Calculated properties

Q: What does r2SCAN give for an H atom (neighbours Ga at 1.58 Å (which has 3 O), In at 2.43 Å (5 O); nearest O at 2.68 and 2.68 Å) at an O vacancy holding one H (charge +1; as H on metal; the missing O was bonded to 1 In, 2 Ga and 1 Zn; nearest metals Ga at 1.9 Å, Ga at 2.2 Å, In at 2.3 Å, Zn at 2.5 Å and Ga at 3.0 Å) in amorphous InGaZnO4 of low density (4.75 g/cm³) (remark: such values missed their lab check, which had only other elements; a learned potential made the glass)?
A: The quadrupole coupling C_Q of ²H is 0.076 MHz and the field-gradient asymmetry η is 0.13.

Q: What does r2SCAN give for an H atom (neighbours In at 1.76 Å (which has 4 O), In at 2.44 Å (5 O); nearest O at 2.39 and 2.53 Å) at an O vacancy holding one H (charge +1; as H on metal; the missing O was bonded to 3 In and 1 Zn; nearest metals In at 2.0 Å, In at 2.3 Å, In at 2.5 Å, Zn at 2.6 Å and Zn at 2.6 Å) in amorphous In-Zn mixed oxide with a molar In-to-Zn ratio of 1:1 (remark: such values missed their lab check, which had only other elements; a learned potential made the glass)?
A: The quadrupole coupling C_Q of ²H is 0.058 MHz and the field-gradient asymmetry η is 0.06.

Task: estimate the LAK on r2SCAN geometries result for an H atom (neighbours In at 1.87 Å (which has 4 O), In at 2.06 Å (4 O), Zn at 2.21 Å (3 O); nearest O at 2.64 and 2.67 Å) at an O vacancy holding one H (charge +1; as H on metal; the missing O was bonded to 2 In and 1 Zn; nearest metals In at 2.0 Å, Zn at 2.1 Å, In at 2.1 Å, Ga at 3.5 Å and In at 3.5 Å) in non-crystalline In–Ga–Zn oxide with [In]:[Ga]:[Zn] = 4:2:3 (remark: such values missed their lab check, which had only other elements; a learned potential made the glass).
Answer: quadrupole coupling C_Q of ²H 0.038 MHz and field-gradient asymmetry η 0.77

Q: What does HSE06 on r2SCAN geometries give for an H atom (of a hydroxyl; nearest O at 0.980 and 2.00 Å; its O has Ga at 1.92 Å (which has 5 O), In at 2.18 Å (5 O)) at interstitial H (charge +1; as a hydroxyl; nearest metals Ga at 2.5 Å, In at 2.6 Å, Zn at 2.7 Å, Ga at 2.9 Å and Ga at 3.3 Å) in non-crystalline In–Ga–Zn oxide with [In]:[Ga]:[Zn] = 1:3:2 (remark: such values missed their lab check, which had only other elements; a learned potential made the glass)?
A: The quadrupole coupling C_Q of ²H is 0.250 MHz and the field-gradient asymmetry η is 0.08.

Q: What does r2SCAN give for an H atom (neighbours Ga at 1.59 Å (which has 4 O); nearest O at 2.46 and 2.59 Å) at an O vacancy holding one H (charge +1; as H on metal; the missing O was bonded to 3 Ga; nearest metals Ga at 1.8 Å, Ga at 2.0 Å, Ga at 2.3 Å, Ga at 3.1 Å and Ga at 3.2 Å) in am-Ga2O3 (remark: such values missed their lab check, which had only other elements; a learned potential made the glass)?
A: The quadrupole coupling C_Q of ²H is 0.066 MHz and the field-gradient asymmetry η is 0.14.

Q: What does HSE06 on r2SCAN geometries give for an H atom (neighbours Zn at 1.68 Å (which has 3 O), In at 1.83 Å (4 O); nearest O at 2.25 and 2.56 Å) at interstitial H (charge -1; as H on metal; nearest metals Zn at 1.7 Å, In at 1.8 Å, Zn at 2.6 Å, Ga at 3.2 Å and Zn at 3.2 Å) in non-crystalline In–Ga–Zn oxide with [In]:[Ga]:[Zn] = 1:1:4 (remark: such values missed their lab check, which had only other elements; a learned potential made the glass; usually not the lowest form at this charge)?
A: The quadrupole coupling C_Q of ²H is -0.044 MHz and the field-gradient asymmetry η is 0.82.

Task: estimate the HSE06 on r2SCAN geometries result for an H atom (neighbours Ga at 1.62 Å (which has 3 O), Zn at 1.88 Å (3 O); nearest O at 2.71 and 2.88 Å) at an O vacancy holding one H (charge -1; as H on metal; the missing O was bonded to 1 In, 1 Ga and 1 Zn; nearest metals Ga at 1.8 Å, Zn at 2.1 Å, In at 2.7 Å, In at 3.0 Å and Zn at 3.0 Å) in amorphous In-Ga-Zn oxide (In:Ga:Zn = 5:1:6) (remark: such values missed their lab check, which had only other elements; a learned potential made the glass; it may ionize in a larger cell; metals trap two of the electrons, and in HSE06 such forms are almost never as stable as charge +1; includes a lasting rearrangement of the glass).
Answer: quadrupole coupling C_Q of ²H 0.068 MHz and field-gradient asymmetry η 0.28

Task: estimate the HSE06 on r2SCAN geometries result for an H atom (of a hydroxyl; nearest O at 0.973 and 2.60 Å; its O has Zn at 2.07 Å (which has 4 O), Zn at 2.08 Å (4 O), In at 2.30 Å (5 O); H at 1.82 Å) at an O vacancy holding two H (charge +2; as one H on metal and a hydroxyl; the missing O was bonded to 3 In; nearest metals In at 2.1 Å, In at 2.2 Å, In at 2.9 Å, Zn at 3.5 Å and In at 3.6 Å) in amorphous In-Zn mixed oxide with a molar In-to-Zn ratio of 1:5 (remark: such values missed their lab check, which had only other elements; a learned potential made the glass).
Answer: quadrupole coupling C_Q of ²H 0.281 MHz and field-gradient asymmetry η 0.02

Task: estimate the LAK on r2SCAN geometries result for an H atom (of a hydroxyl; nearest O at 1.008 and 1.67 Å; its O has In at 2.19 Å (which has 5 O), In at 2.24 Å (6 O), In at 2.32 Å (3 O)) at interstitial H (charge -1; as a hydroxyl; nearest metals In at 2.4 Å, In at 2.6 Å, In at 2.6 Å, In at 2.9 Å and In at 3.0 Å) in amorphous In-Zn mixed oxide with a molar In-to-Zn ratio of 5:1 (remark: such values missed their lab check, which had only other elements; a learned potential made the glass; it may ionize in a larger cell; metals trap two of the electrons, and in HSE06 such forms are almost never as stable as charge +1; includes a lasting rearrangement of the glass).
Answer: quadrupole coupling C_Q of ²H 0.174 MHz and field-gradient asymmetry η 0.13

Q: What does LAK on r2SCAN geometries give for an H atom (neighbours In at 1.80 Å (which has 4 O), In at 2.29 Å (5 O); nearest O at 2.64 and 2.67 Å) at an O vacancy holding two H (charge +2; as one H on metal and a hydroxyl; the missing O was bonded to 2 In, 1 Ga and 1 Zn; nearest metals In at 1.6 Å, Ga at 2.4 Å, In at 2.5 Å, Zn at 2.8 Å and In at 3.7 Å) in non-crystalline In–Ga–Zn oxide with [In]:[Ga]:[Zn] = 4:1:1 (remark: such values missed their lab check, which had only other elements; a learned potential made the glass)?
A: The quadrupole coupling C_Q of ²H is 0.052 MHz and the field-gradient asymmetry η is 0.19.